Ag4BaS3 (P-1)
functional: r2SCAN+rVV10
density: 6.08 g/cm3
atomisation energy per atom: 3.69 eV per atom

ULi2O4 (Cmce)
functional: r²SCAN
density: 6.29 g/cm3
energy relative to competing phases: 16 meV per atom
atomisation energy per atom: 5.76 eV per atom

GaP:Be ([Be] = 10^19.6 cm⁻³, growth temperature 900 °C, anion share 0.5)
functional: VASP (PBEsol)
common logarithm of the number of holes per cubic centimeter: 19.60
acceptor ionization energy: 0.0392 eV
log₁₀ of the charge carried by compensating defects in e per cm³: 14.62
dopant supersaturation: -0.345 eV

Ir2Eu2I (P-6m2)
functional: r²SCAN
remark: the magnetic order is undecided
total magnetic moment per atom: 2.57 μ_B/atom

(110)-oriented Al12Os surface (Im-3)
functional: r²SCAN
E_vac − E_F: 4.18 eV

germanium alloyed with 40% silicon and grown at 750 °C with 10^19.6 gallium atoms per cubic centimeter
functional: VASP (PBEsol)
common logarithm of the number of holes per cubic centimeter: 19.60
acceptor ionization energy: 0.0192 eV
dopant supersaturation: -0.428 eV

(0001)-oriented Cu8ScBa surface (R3m), alternative termination
functional: r²SCAN
surface energy σ: 0.73 J/m²

In4P3Sb structure under an imposed strain of −1%
functional: VASP (mBJ)
log10 of the phononless electron Auger coefficient: -30.50 cm⁶/s
log10 of the direct Auger recombination coefficient for holes: -28.45 cm⁶/s
lowest indirect valley (X or L) energy above the direct valley: 0.742 eV

(0001)-oriented AlBe3ScC3 surface (R3m)
functional: r²SCAN
remark: may be polar
surface energy σ: 1.67 J/m²

ThLi2Te3 (R-3)
functional: r2SCAN+rVV10
ΔH_f: -1.28 eV per atom

Si: silicon with 3 C, 1 O and 1 H added, in charge state −1, structure bbe128
functional: our DFT code (PBEsol)
energy difference ΔE with respect to the starting configuration: -2.66 eV

thenardite (Na2SO4) (Fddd), ion: Na, by: vacancy, directions: 1
functional: r2SCAN (on a learned potential's structures, which DFT didn't relax again where its forces were small, with any size correction from that potential's own relaxations)
Na vacancy migration barrier: 0.10 eV